Relaxed structures from a DFT study of Fe on Si's site at the Si core of the 90° Shockley partial in SiC (F-43m)

They can include metastable forms and reference structures, such as a clean host or a free molecule. Learned potentials proposed many of the starting structures, and made any amorphous part.

The defect in the dipole's cell (C288FeSi287, charge -2, net moment 4 μB), relaxed in r2SCAN:
576
Lattice="15.0888 -15.1411 0.0158 16.9147 15.1411 -0.0209 0 0 12.3218" pbc="T T T"
Si 13.838 -9.776 0.008
C 8.443 -7.882 0.015
Si 15.608 -7.253 0.006
C 15.643 -5.364 0.005
C 20.926 -5.38 0.007
Si 22.697 -4.785 0.023
Si 6.601 -4.698 0.004
Si 17.429 -4.733 0.003
C 22.751 -2.898 0.025
C 27.846 -2.915 0.007
C 17.535 -2.845 0.001
Si 2.884 -2.195 0.007
Si 14.025 -2.196 0
C 2.635 -0.306 0.017
C 7.771 -0.346 0.036
Si 6.08 0.367 0.044
C 16.279 2.212 -0.002
C 27.269 2.158 0.004
C 5.88 2.26 0.002
C 11.076 2.353 0.001
Si 18.079 2.842 -0.006
Si 29.046 2.831 -0.008
Si 12.823 2.898 0.003
C 18.156 4.734 0.001
C 23.55 4.683 0.028
C 12.872 4.768 0.008
Si 25.352 5.334 0.004
Si 9.345 5.389 -0.009
Si 14.632 5.377 0.004
Si 19.951 5.354 0.004
C 9.341 7.248 0.002
C 14.639 7.258 0.007
C 19.967 7.253 0.001
Si 11.105 7.853 0.021
Si 16.403 7.888 0
Si 21.756 7.887 0.006
C 11.082 9.718 0.049
C 16.366 9.777 -0.005
C 21.729 9.785 -0.005
Si 12.828 10.356 0.006
Si 18.131 10.411 -0.008
C 18.034 12.301 -0.017
Si 14.472 12.909 -0.019
Si 10.887 0.508 0.133
Si 23.542 2.758 0.064
Si 24.52 -2.322 0.171
C 25.057 -0.498 0.606
Si 8.804 0.511 1.225
C 26.592 -0.492 1.315
C 13.056 -12.935 1.544
Si 14.82 -12.295 1.548
C 14.741 -10.406 1.547
C 20.031 -10.362 1.536
Si 16.51 -9.771 1.547
C 11.13 -7.886 1.545
C 16.491 -7.885 1.545
C 21.774 -7.874 1.544
Si 12.929 -7.25 1.547
Si 18.262 -7.251 1.544
C 12.964 -5.352 1.545
C 18.29 -5.37 1.544
C 7.551 -5.299 1.544
Si 20.063 -4.751 1.546
Si 9.372 -4.66 1.512
Si 14.769 -4.727 1.545
C 20.146 -2.868 1.54
C 14.876 -2.837 1.545
C 9.42 -2.747 1.461
Si 11.335 -2.151 1.526
Si 16.691 -2.203 1.539
C 22.17 -0.38 1.49
C 16.934 -0.317 1.524
Si 18.757 0.312 1.497
Si 30.179 0.313 1.507
C 3.259 2.232 1.535
C 13.653 2.221 1.543
C 18.962 2.201 1.528
C 8.454 2.331 1.488
Si 15.428 2.848 1.542
Si 20.793 2.806 1.533
Si 4.987 2.907 1.518
Si 10.204 2.948 1.531
C 15.5 4.738 1.544
C 20.849 4.711 1.542
C 26.245 4.667 1.538
C 10.224 4.801 1.544
Si 6.699 5.407 1.513
Si 11.992 5.381 1.547
Si 17.278 5.367 1.541
C 17.293 7.26 1.541
C 22.669 7.252 1.548
Si 13.75 7.873 1.548
Si 19.073 7.891 1.54
C 13.715 9.752 1.549
C 19.042 9.787 1.535
Si 15.465 10.396 1.536
Si 20.824 10.432 1.533
C 15.373 12.282 1.522
Si 17.113 12.931 1.521
C 16.894 14.823 1.511
Si 11.132 -9.801 1.55
Si 23.545 -7.29 1.553
Si 7.546 -7.228 1.557
C 23.541 -5.441 1.561
Si 25.29 -4.836 1.626
C 3.824 -2.814 1.554
Si 21.919 -2.27 1.554
Si 26.965 -2.328 1.554
Si 5.613 -2.132 1.556
C 5.291 -0.251 1.616
C 11.752 -0.297 1.583
Si 3.475 0.344 1.566
Si 13.496 0.328 1.555
Si 26.269 2.729 1.551
Si 22.655 5.331 1.567
C 11.991 7.247 1.558
C 25.263 -2.992 1.716
C 24.384 2.109 1.656
Si 23.917 0.234 1.869
C 9.129 -0.273 2.932
Si 8.615 -2.097 3.023
C 29.282 -0.335 3.009
Si 21.335 0.27 3.019
Si 27.404 0.266 2.962
Si 7.581 2.955 3.02
C 15.715 -12.926 3.089
Si 17.467 -12.285 3.092
C 12.052 -10.423 3.087
C 17.395 -10.401 3.089
Si 13.836 -9.78 3.087
Si 19.151 -9.758 3.084
C 8.444 -7.885 3.094
C 13.823 -7.887 3.086
C 19.131 -7.886 3.086
Si 15.608 -7.254 3.086
Si 20.893 -7.269 3.084
Si 10.239 -7.23 3.084
C 15.643 -5.366 3.085
C 20.901 -5.412 3.088
C 10.259 -5.31 3.073
Si 22.666 -4.842 3.094
Si 12.081 -4.703 3.087
Si 17.428 -4.734 3.084
Si 6.657 -4.631 3.087
C 22.674 -3.016 3.09
C 27.849 -2.901 3.102
C 12.167 -2.806 3.096
C 17.531 -2.848 3.081
C 6.649 -2.663 3.083
Si 2.868 -2.197 3.084
Si 14.023 -2.19 3.09
Si 19.319 -2.222 3.078
C 2.611 -0.307 3.088
C 14.301 -0.308 3.108
C 19.543 -0.333 3.057
Si 0.822 0.323 3.071
Si 10.885 0.349 3.1
Si 16.103 0.322 3.084
C 11.025 2.242 3.066
C 16.291 2.213 3.079
C 21.659 2.159 3.096
C 27.245 2.164 3.064
C 5.823 2.357 3.071
Si 18.088 2.841 3.074
Si 29.035 2.82 3.059
Si 12.796 2.854 3.079
C 12.852 4.738 3.086
C 18.163 4.737 3.079
C 23.548 4.682 3.128
C 7.579 4.811 3.05
Si 25.353 5.33 3.085
Si 9.343 5.402 3.076
Si 14.622 5.362 3.083
Si 19.959 5.359 3.082
C 14.632 7.246 3.086
C 9.339 7.257 3.085
C 19.979 7.266 3.079
Si 11.107 7.848 3.103
Si 16.398 7.882 3.081
Si 21.774 7.907 3.083
C 11.091 9.702 3.13
C 16.361 9.771 3.076
C 21.764 9.83 3.073
Si 12.827 10.359 3.094
Si 18.126 10.407 3.072
C 18.025 12.295 3.063
Si 14.466 12.917 3.055
Si 6.01 0.502 3.198
Si 23.531 2.76 3.185
Si 24.354 -2.346 3.268
C 23.845 -0.512 3.731
Si 8.107 0.512 4.239
C 22.303 -0.5 4.405
C 26.736 -0.38 4.547
C 13.04 -12.938 4.622
Si 14.812 -12.299 4.628
C 14.736 -10.41 4.63
C 20.03 -10.362 4.634
Si 11.151 -9.78 4.629
Si 16.506 -9.773 4.629
C 11.141 -7.877 4.623
C 16.488 -7.888 4.628
C 21.776 -7.875 4.624
Si 18.258 -7.254 4.627
Si 23.546 -7.281 4.64
Si 7.546 -7.231 4.634
Si 12.935 -7.246 4.625
C 12.97 -5.352 4.624
C 18.285 -5.376 4.627
C 23.543 -5.425 4.646
C 7.551 -5.302 4.628
Si 20.057 -4.764 4.626
Si 9.369 -4.663 4.623
Si 14.772 -4.727 4.626
C 20.132 -2.89 4.622
C 3.807 -2.831 4.619
C 14.882 -2.841 4.626
C 9.407 -2.738 4.621
Si 21.901 -2.326 4.613
Si 26.959 -2.272 4.632
Si 16.693 -2.203 4.623
Si 5.579 -2.143 4.619
C 16.936 -0.318 4.624
Si 3.42 0.334 4.641
Si 13.447 0.338 4.648
Si 18.737 0.316 4.605
Si 30.155 0.31 4.571
C 3.255 2.229 4.622
C 13.646 2.223 4.622
C 18.951 2.206 4.618
C 8.438 2.324 4.552
Si 15.428 2.845 4.618
Si 20.774 2.82 4.621
Si 26.339 2.808 4.637
Si 4.983 2.909 4.621
Si 10.197 2.902 4.6
C 15.498 4.736 4.622
C 20.842 4.722 4.627
C 26.281 4.71 4.621
C 10.217 4.771 4.611
Si 22.648 5.342 4.648
Si 6.699 5.405 4.598
Si 11.986 5.37 4.628
Si 17.278 5.364 4.62
C 11.988 7.238 4.639
C 17.292 7.257 4.62
C 22.666 7.259 4.629
Si 13.749 7.867 4.628
Si 19.072 7.887 4.619
C 13.717 9.743 4.628
C 19.038 9.781 4.612
Si 15.463 10.396 4.615
Si 20.818 10.423 4.611
C 15.369 12.286 4.601
Si 17.111 12.932 4.6
C 16.887 14.824 4.585
Si 25.299 -4.825 4.685
C 25.277 -2.973 4.74
Si 11.301 -2.151 4.652
C 5.161 -0.281 4.67
C 11.606 -0.27 4.691
C 24.558 2.142 4.741
Si 24.988 0.261 4.953
C 7.809 -0.292 5.925
Si 21.508 0.261 6.05
Si 8.321 -2.141 6.091
C 19.632 -0.337 6.104
C 29.362 -0.339 6.127
Si 27.568 0.264 6.082
C 21.69 2.159 6.138
C 5.88 2.252 6.141
Si 7.594 2.939 6.105
C 7.579 4.795 6.129
C 18.03 12.299 6.143
Si 14.471 12.908 6.143
C 15.714 -12.927 6.171
Si 17.467 -12.287 6.175
C 12.055 -10.416 6.171
C 17.398 -10.399 6.171
Si 13.838 -9.777 6.171
Si 19.154 -9.748 6.17
C 8.443 -7.884 6.175
C 13.823 -7.884 6.169
C 19.138 -7.873 6.168
Si 15.607 -7.252 6.169
Si 20.907 -7.255 6.167
Si 10.241 -7.24 6.164
C 15.642 -5.364 6.168
C 20.925 -5.38 6.17
C 10.271 -5.333 6.151
Si 22.697 -4.785 6.185
Si 6.603 -4.698 6.167
Si 12.087 -4.712 6.165
Si 17.428 -4.733 6.167
C 22.751 -2.899 6.186
C 27.846 -2.916 6.168
C 6.523 -2.81 6.156
C 12.189 -2.821 6.168
C 17.535 -2.845 6.164
Si 2.877 -2.197 6.168
Si 14.027 -2.197 6.168
Si 19.331 -2.219 6.155
C 2.62 -0.309 6.192
C 14.289 -0.313 6.173
Si 0.816 0.321 6.165
Si 16.088 0.322 6.158
Si 6.051 0.354 6.165
C 16.281 2.212 6.162
C 27.269 2.158 6.166
C 11.081 2.353 6.151
Si 18.08 2.842 6.157
Si 23.542 2.757 6.225
Si 29.046 2.831 6.155
Si 12.83 2.899 6.161
C 18.156 4.735 6.162
C 23.55 4.682 6.189
C 12.872 4.768 6.167
Si 25.352 5.332 6.164
Si 9.345 5.388 6.151
Si 14.633 5.377 6.164
Si 19.951 5.354 6.165
C 9.34 7.245 6.159
C 14.639 7.257 6.167
C 19.968 7.253 6.162
Si 11.104 7.852 6.182
Si 16.402 7.887 6.16
Si 21.757 7.887 6.166
C 11.081 9.717 6.209
C 16.364 9.776 6.156
C 21.731 9.788 6.154
Si 12.827 10.355 6.167
Si 18.129 10.409 6.152
Si 24.52 -2.323 6.332
Si 10.917 0.503 6.276
C 25.056 -0.498 6.767
Si 8.811 0.51 7.256
C 26.591 -0.493 7.477
C 9.391 -2.744 7.615
C 8.462 2.322 7.611
C 13.056 -12.935 7.708
Si 14.82 -12.295 7.712
C 14.741 -10.407 7.71
C 20.039 -10.379 7.698
Si 11.132 -9.801 7.712
Si 16.51 -9.772 7.711
C 11.13 -7.887 7.708
C 16.491 -7.886 7.708
C 21.777 -7.886 7.703
Si 12.928 -7.251 7.71
Si 18.262 -7.252 7.708
Si 23.546 -7.295 7.715
Si 7.545 -7.233 7.716
C 12.964 -5.352 7.71
C 18.29 -5.37 7.706
C 23.541 -5.444 7.721
C 7.547 -5.309 7.703
Si 20.063 -4.752 7.709
Si 9.362 -4.662 7.669
Si 14.768 -4.728 7.708
C 20.147 -2.868 7.702
C 3.82 -2.819 7.71
C 14.875 -2.838 7.711
Si 21.919 -2.271 7.716
Si 26.964 -2.329 7.716
Si 5.608 -2.16 7.718
Si 16.69 -2.204 7.703
Si 11.314 -2.144 7.692
C 22.17 -0.38 7.651
C 16.935 -0.318 7.69
Si 3.497 0.338 7.724
Si 13.478 0.33 7.726
Si 18.756 0.311 7.661
Si 30.178 0.313 7.672
C 3.274 2.225 7.696
C 13.646 2.223 7.706
C 18.962 2.201 7.691
Si 26.268 2.729 7.713
Si 15.424 2.848 7.704
Si 20.793 2.805 7.695
Si 5.008 2.886 7.684
Si 10.204 2.951 7.683
C 15.498 4.738 7.704
C 20.848 4.71 7.704
C 26.245 4.666 7.699
C 10.223 4.802 7.699
Si 22.654 5.329 7.728
Si 6.707 5.392 7.68
Si 11.991 5.382 7.707
Si 17.276 5.366 7.702
C 11.991 7.247 7.719
C 22.667 7.25 7.709
C 17.292 7.26 7.702
Si 13.749 7.873 7.709
Si 19.072 7.889 7.701
C 13.715 9.752 7.71
C 19.04 9.786 7.695
Si 15.464 10.396 7.697
Si 20.821 10.427 7.694
C 15.373 12.282 7.684
Si 17.113 12.931 7.683
C 16.893 14.822 7.68
Si 25.29 -4.838 7.787
C 5.346 -0.272 7.763
C 11.722 -0.286 7.758
C 24.383 2.108 7.817
C 25.262 -2.994 7.876
Si 23.917 0.234 8.03
C 9.015 -0.273 8.925
Si 27.403 0.266 9.124
C 15.724 -12.927 9.25
C 12.052 -10.422 9.249
C 17.4 -10.405 9.249
Si 13.836 -9.78 9.249
Si 19.159 -9.768 9.246
C 13.823 -7.888 9.247
C 19.134 -7.893 9.246
Si 15.607 -7.255 9.247
Si 20.897 -7.277 9.245
Si 10.235 -7.226 9.245
C 15.643 -5.367 9.246
C 20.902 -5.417 9.248
C 10.253 -5.302 9.232
Si 12.075 -4.698 9.247
Si 17.428 -4.734 9.245
Si 6.646 -4.648 9.246
C 17.532 -2.849 9.242
C 6.627 -2.707 9.235
Si 2.875 -2.2 9.249
Si 19.32 -2.222 9.239
Si 8.549 -2.075 9.182
C 2.64 -0.309 9.249
C 19.545 -0.334 9.218
C 29.281 -0.336 9.171
Si 0.836 0.323 9.232
Si 16.095 0.321 9.247
Si 21.336 0.27 9.18
C 16.285 2.212 9.24
C 27.245 2.164 9.225
C 5.861 2.306 9.226
C 11.01 2.261 9.226
Si 18.085 2.839 9.235
Si 29.035 2.821 9.221
Si 7.623 2.895 9.213
Si 12.783 2.858 9.241
C 12.85 4.742 9.247
C 18.16 4.735 9.24
C 7.587 4.782 9.206
Si 25.352 5.329 9.246
Si 9.344 5.393 9.242
Si 14.62 5.363 9.244
Si 19.956 5.356 9.243
C 14.632 7.247 9.247
C 9.339 7.253 9.245
C 19.976 7.262 9.24
Si 16.398 7.882 9.242
Si 21.769 7.901 9.245
C 16.362 9.772 9.237
C 21.757 9.819 9.234
Si 18.127 10.407 9.233
C 18.029 12.297 9.224
Si 14.467 12.917 9.216
Si 17.479 -12.288 9.254
C 8.442 -7.886 9.255
Si 22.667 -4.845 9.255
C 22.674 -3.018 9.251
C 27.849 -2.902 9.263
C 12.155 -2.802 9.257
Si 14.014 -2.19 9.252
C 14.286 -0.308 9.272
Si 10.791 0.381 9.253
Si 6.111 0.456 9.344
C 21.659 2.158 9.257
Si 23.531 2.759 9.346
C 23.547 4.682 9.289
Si 11.107 7.846 9.265
C 11.091 9.701 9.291
Si 12.827 10.358 9.256
Si 24.354 -2.347 9.429
C 23.845 -0.513 9.892
Fe 8.156 0.348 10.506
C 22.304 -0.501 10.566
C 26.735 -0.38 10.708
Si 30.158 0.31 10.73
C 8.453 2.354 10.75
C 16.894 14.824 10.741
C 13.042 -12.938 10.782
Si 14.815 -12.3 10.787
C 14.737 -10.41 10.789
C 20.041 -10.378 10.789
Si 11.15 -9.778 10.79
Si 16.508 -9.774 10.788
C 11.139 -7.874 10.783
C 16.489 -7.889 10.787
C 21.78 -7.884 10.784
Si 18.26 -7.256 10.785
Si 23.547 -7.285 10.801
Si 7.545 -7.231 10.795
Si 12.934 -7.245 10.785
C 12.968 -5.351 10.782
C 18.286 -5.377 10.786
C 23.543 -5.427 10.807
C 7.547 -5.306 10.787
Si 20.058 -4.766 10.785
Si 25.299 -4.826 10.846
Si 14.771 -4.728 10.785
Si 9.357 -4.648 10.78
C 20.133 -2.892 10.782
C 3.814 -2.829 10.782
C 14.881 -2.842 10.784
C 9.384 -2.715 10.78
Si 21.902 -2.327 10.773
Si 26.959 -2.272 10.793
Si 5.598 -2.154 10.779
Si 16.692 -2.204 10.782
Si 11.274 -2.144 10.807
C 5.238 -0.282 10.828
C 11.544 -0.259 10.842
C 16.935 -0.319 10.781
Si 3.463 0.339 10.796
Si 13.415 0.341 10.802
Si 18.736 0.315 10.764
C 3.272 2.228 10.779
C 13.634 2.224 10.782
C 18.95 2.206 10.778
Si 15.42 2.845 10.779
Si 20.773 2.82 10.782
Si 26.339 2.809 10.798
Si 5.012 2.887 10.783
Si 10.178 2.911 10.774
C 15.495 4.736 10.783
C 20.841 4.72 10.788
C 26.28 4.711 10.782
C 10.228 4.785 10.778
Si 22.647 5.341 10.809
Si 6.713 5.388 10.758
Si 11.987 5.376 10.791
Si 17.276 5.364 10.781
C 11.992 7.244 10.801
C 17.291 7.257 10.781
C 22.664 7.257 10.79
Si 13.75 7.869 10.789
Si 19.071 7.886 10.78
C 13.719 9.745 10.789
C 19.038 9.781 10.773
Si 15.465 10.398 10.776
Si 20.819 10.422 10.773
C 15.372 12.288 10.762
Si 17.115 12.932 10.761
C 25.277 -2.973 10.902
C 24.557 2.142 10.902
Si 24.987 0.261 11.114
Si 21.508 0.261 12.21
Si 27.568 0.265 12.241
C 15.716 -12.927 12.328
Si 17.47 -12.286 12.33
C 12.056 -10.415 12.331
C 17.399 -10.399 12.328
Si 19.157 -9.749 12.321
C 13.823 -7.883 12.328
C 19.139 -7.873 12.324
Si 20.908 -7.256 12.324
Si 10.24 -7.235 12.323
C 10.268 -5.325 12.309
Si 12.086 -4.709 12.32
C 6.518 -2.82 12.318
C 12.187 -2.819 12.317
Si 19.331 -2.219 12.314
Si 8.311 -2.122 12.289
C 14.284 -0.312 12.319
C 19.633 -0.337 12.263
C 29.363 -0.338 12.285
Si 0.825 0.322 12.316
Si 16.086 0.323 12.311
C 21.69 2.159 12.299
Si 7.606 2.93 12.262
C 7.579 4.8 12.307
